Task: estimate the DFT-PBE result for monoclinic SnSSe [Cc] (+0.8% [010] uniaxial strain).
Answer: electron effective mass m* 0.33 m_0

Q: What does DFT (LDA) give for rhombohedral BiSbTe3 [R3m] (remark: doubtful: the gap is so narrow that the bands may be crossed or inverted)?
A: The calculated E_gap is 0.0 eV.

Task: estimate the MACE-MPA-0 (machine-learned potential) result for TiNbO4 [I-4m2] (+1.6% uniaxial strain along [110]).
Answer: strain energy 1.379 meV per atom and uniaxial stress σ (positive in tension) 2.232 GPa

Q: What does DFT-PBE give for HfO2 [P42/nmc] (remark: doubtful)?
A: The softest optical mode frequency at q = 0 (negative if unstable) is 41.60 1/cm.